amorphous SiO2 with 4.1 OH per nm², band of the symmetric C-H stretch of CH3 bonded to O (2 modes per cell) at the reacting site after the step O-H* + SiPh(OMe)3 → O-SiPh(OMe)2* + MeOH, 1.5 nm² cell; GGA-PBEsol (remark: not checked against measurements; one small patch, and a learned potential made the glass; the product may have lower forms); IR band intensity per simulation cell (electric field along the surface normal) 25 km/mol